Computed values

According to PBEsol at r2SCAN's lattice, gallium at the aluminum position paired with oxygen at the nitrogen position in wurtzite aluminum nitride (#186) (charge -1, C1 but nearly Cs symmetry) has an interatomic distance d_O–Al from the defect O, averaged over 3 adjacent Al atoms of 1.810 Å.